crystal  space group  theory  result
thorium iron silicide ThFe2Si2  I4/mmm, tetragonal  r²SCAN  mean net atomic charge of Th from Bader analysis 1.75 e; mean net atomic charge of Fe from Bader analysis -0.12 e; mean net atomic charge of Si from Bader analysis -0.76 e
RbNdCr2O8  P-3m1  r²SCAN  mean atomic volume 19.4 Å3/atom